Calculated properties

r2SCAN+rVV10 predicts that the reaction PH* → P* + H* (decomposition of an adsorbed fragment; the group's H moves to a surface Si atom that is two bonds from its site) bridging the two atoms of one dimer (Si and Si) on otherwise bare Si(001)-(2×1) (surface cell area 2.36 nm²) has a ZPE correction to E_a of -0.09 eV.